[MACE-MPA-0 (machine-learned potential)] Au₂La₂Ni₃Pd₂ [Fmm2] (remark: doubtful: the cell and its end members may not have kept one structure): alloy formation enthalpy from the Fmmm parent compounds La₂Ni₃Pd₄ and La₂Ni₃Au₄ = -11.85 meV per atom
[HSE] Ti2Ir3Sn2 [R3m], (11-20) surface, 8.8 Å film: near-Fermi-level density of states (DOS, window half-width ≈ 0.2 eV) = 0.232 states/eV per atom
[GGA-PBEsol] B₂BaO₆Sc [R-3]: a-axis lattice constant = 5.164 Å, unit-cell parameter c = 16.75 Å
[GGA-PBEsol] Ti2Ni [I4/mcm], (101) surface, 13.2 Å film: work function φ = 3.90 eV
[r²SCAN+D3(BJ)] Hf₂S₁₀SnZr₂ [P-1]: a-axis lattice constant = 3.648 Å, b lattice parameter = 5.889 Å, unit-cell parameter c = 15.98 Å
[GGA-PBEsol] Ni8N [Fm-3m], (111) surface, 16.4 Å film: surface energy = 2.25 J m-2
[HSE] Zr3TiIn3Se8 [R-3m], neutral Zr vacancy, 30-atom cell, from the pure elements (remark: doubtful: it includes the strain energy of another functional's geometry): ΔE_f = 1.83 eV
[r²SCAN] Ga₃In₅S₂Se₄Te₂ [Pm] (remark: doubtful: it includes the strain energy of another functional's geometry): formation energy from the elements = -0.60 eV atom⁻¹
[r²SCAN] CaPb2O5 [P-1]: formation energy from the elements = -1.59 eV atom⁻¹
[MACE-MPA-0 (machine-learned potential)] Ta3Au [P4/mmm], neutral Au vacancy, 32-atom cell, Ta-rich: ΔE_f = 2.20 eV
[LDA] PdSSn(010) surface [Pca2₁], 18.3 Å thick: work function φ = 4.36 eV
[optPBE-vdW] AgMg₆Pt₂(10-11) surface [P-3m1], 14.4 Å thick: work function φ = 3.85 eV
[r²SCAN+SOC] BaMg4Ge3 [P4/mmm]: near-Fermi-level density of states (DOS, window half-width ≈ 0.4 eV) = 0.134 states/eV per atom
[r²SCAN] AgCo₂Cu [R3m]: a-axis lattice constant = 2.616 Å, unit-cell parameter c = 25.68 Å, mass density = 9.465 g/cm3, mean distance to the closest neighbouring atom = 2.492 Å, closest atom–atom distance = 2.404 Å
[HSE12s] HfCoNiIn [F-43m]: volume per atom = 15.7 A^3/atom
[r²SCAN] PtSbYb [F-43m], Ybᵢ⁰, supercell size: 24 atoms: near-Fermi-level density of states (DOS, window half-width ≈ 0.4 eV) = 5.615 states/eV per atom
[BEEF-vdW] Fe5Sn3 [Cmmm]: near-Fermi-level density of states (DOS, window half-width ≈ 0.4 eV) = 0.992 states/eV per atom, spin polarization P close to the Fermi level = -48.91 %, maximum local spin moment = 2.680 μ_B; vs expt.: Fe5Sn3 (B8_2, P63/mmc): ordered moment = 2.1 μB (for Fe, 77 K)
[GGA-PBEsol] GaSi₃Sr₄ [Pmm2], Ge_Si (site 1 of 3), substitution level 1/12: substitution energy = -0.29 eV
[WC] InNiSn [F-43m], In_Ni⁰, supercell size: 24 atoms: near-Fermi-level density of states (DOS, window half-width ≈ 0.4 eV) = 0.364 states/eV per atom
[HSE] Ge₃La₂Rh₄Si [P-4m2]: near-Fermi-level density of states (DOS, window half-width ≈ 0.4 eV) = 0.462 states/eV per atom
[HSE] pyrite-type PdSe₂, Re_Pd, substitution level 1/8: substitution energy = 0.21 eV
[GGA-PBEsol] CaCoIrSi₂ [I-4m2] (remark: without LO-TO splitting): highest-frequency Γ mode without LO–TO splitting = 428 cm^-1
[GGA-PBEsol] Ag₂Co₅CuNi₄ [Cm]: magnetic moment = 0.88 Bohr magnetons per atom
[GGA-PBEsol] CsS₂Yb [P6₃/mmc], Cl_S, substitution level 1/16: substitution energy = -1.77 eV